Simulation summary

Compound; Space group; Case; Method; Result
GeTe; Pnma; (100) surface, 18.0 Å film; MACE-MPA-0 (machine-learned potential); surface formation energy 0.1 J m-2
WNbS2Se2; P3m1, trigonal; neutral Va_{Se} defect (next to 3 Nb), 24 atoms/cell; PBE+D3(BJ); "average displacement of first-nearest-neighbor atoms away from the defect site 0.129 Å; largest atomic shift in the host crystal 0.297 Å"